Calculated properties

| crystal | symmetry | method | remark | formation energy from the elements [eV per atom] |
|---|---|---|---|---|
| Hf2CTe | R-3m | DFT-PBEsol | - | -0.85 |
| BaBr2SrTe | #10 | PBEsol+D3 | - | -2.32 |
| BiHgNaSr | #216 | vdW-DF2 | - | -0.64 |
| Sn3PbS3Se | Cm | DFT-PBEsol | - | -0.48 |
| Sc2CuAl3 | P-6m2 | DFT-PBEsol | - | -0.44 |
| IrLaSn3 | #107 | DFT (LDA) | - | -0.61 |
| Cl4F4KRb3 | #38 | DFT-HSE06 | - | -1.85 |
| InLa2MgN | #123 | DFT-r2SCAN | - | -0.90 |
| Ag2S3TeTiZn | #8 | DFT-r2SCAN | - | -0.71 |
| As4Pb2SiSn | #82 | BEEF-vdW | - | 0.06 |
| Ge3RuY | #107 | PET-MAD-S 1.6 (machine-learned potential) | - | -0.53 |
| IrYZn | #63 | DFT-PBEsol | - | -0.65 |
| LaPd4Rh2 | #139 | r2SCAN+SOC | - | -0.41 |
| Mg6S2SeTe3 | #8 | DFT (LDA) | doubtful: it includes the strain energy of another functional's geometry | -1.03 |
| In4Mo | #229 | WC | - | 0.06 |
| BTe | #166 | rev-vdW-DF2 | - | 0.19 |
| Co4RhTi | #216 | DFT-PBEsol | - | -0.21 |
| CHfNV | #187 | DFT-PBEsol | - | -1.00 |
| AgRh2Si | #123 | DFT-PBEsol | - | -0.49 |
| MoSiW2 | #131 | BEEF-vdW | doubtful: it includes the strain energy of another functional's geometry | -0.12 |
| ordered BCl1.5I1.5 | #6 | DFT (LDA) | - | -0.73 |
| Cu2Ga2S3Se | #5 | DFT-PBEsol | - | -0.58 |
| MgLa2TiO6 | R-3 | SCAN | - | -3.67 |
| Te4Zr | #124 | DFT-HSE06 | doubtful: it includes the strain energy of another functional's geometry | -0.68 |
| AsLi2Ni4P3 | #38 | SOGGA11 | - | -0.63 |
| Au2BaO2Se2Sn | #5 | DFT-HSE06 | - | -1.00 |
| Ca3SnS4 | P4/mmm | DFT-r2SCAN | - | -1.95 |
| C3Ta2V | #129 | DFT-HSE06 | - | -0.63 |
| Cu2NaPSe4 | #121 | DFT-HSE06 | - | -0.47 |
| Bi4ClI3Te4 | #8 | r2SCAN+D4 | - | -0.57 |
| Cl4Po3Te | #8 | r2SCAN+D3(BJ) | - | -0.54 |
| OSeY | #64 | r2SCAN+D3(BJ) | - | -2.84 |